{"compound": "non-crystalline SiO₂ with 4.1 surface OH groups per square nanometer", "system": "(1-ethyl-1,4-cyclohexadiene)(ethylbenzene)ruthenium adsorbed on a full inhibitor layer of butylphosphonic acid (bound by BuPO3H2 + OH* → PC4H10O3* + H2O; 3.4 per nm²), 1.45 nm² cell", "method": "optB88-vdW//r²SCAN+rVV10", "remark": "not checked against measurements; one patch of a glass that a learned potential made; the slab has a lower form", "E_ads of the molecule (negative = bound) [eV]": -1.23}